First-principles data

inward migration of O at the Si-terminated h-MoSi2(10-11) surface, 1.4 O/nm², most stable surface site → most stable subsurface site within the top 2.15 Å | r2SCAN+rVV10 on rescaled rev-vdW-DF2 geometries (remark: not checked against measurements; the saddle leads to a state with a displaced host atom) | overall activation energy (no ZPE) 2.62 eV